Simulation summary

Crystal  Symmetry  Theory  Result
orthorhombic Bi3La2Ca  Immm, No. 71  r²SCAN+rVV10  average QTAIM charge of Ca 1.41 e; average QTAIM charge of La 1.53 e; average QTAIM charge of Bi -1.49 e
monoclinic Pt2Cm5O12  C2/m, No. 12  DFT-r2SCAN  average QTAIM charge of Pt 1.62 e; average QTAIM charge on Cm 2.17 e; average QTAIM charge of O -1.17 e
Co5Si  C2/m  DFT-r2SCAN  average QTAIM charge of Co -0.06 e; average QTAIM charge of Si 0.30 e
Y5Ru4Sn  P4/mmm  DFT-r2SCAN  average QTAIM charge of Y 1.51 e; average QTAIM charge of Ru -1.60 e; average QTAIM charge of Sn -1.14 e